Cu2CdSiS2Se2 (Fmm2), at 2 GPa by WC → calculated bandgap energy 0.72 eV
MgZn3STe3 (Pmm2) by PBEsol (remark: doubtful) → static dielectric constant 10.4
AlBAs2 (R3m), -1% biaxial strain in the (0001) plane by LDA → calculated bandgap energy 0.29 eV
AgBiO2 (C2/m) by SevenNet-l3i5 (machine-learned potential) → atomic volume 19.2 Å³ per atom
Te2Se (R3m), +1.2% biaxial strain in the (0001) plane by GW (G0W0 from HSE06) → calculated smallest direct gap 0.935 eV
Cd2Hg3STe4 (Cm) by r2SCAN → mean bond length at the Cd site for 4-fold coordination 2.796 angstrom
HfSe3 (P21/m) by rVV10 (remark: without LO-TO splitting) → highest Γ-point phonon frequency 259 cm^-1; vs measured: highest zone-centre phonon 296 cm⁻¹ (Ag diatomic Se-Se stretch, Raman)
MoNb6In (Pm-3) by PBEsol → atomic volume 17.6 Å³ per atom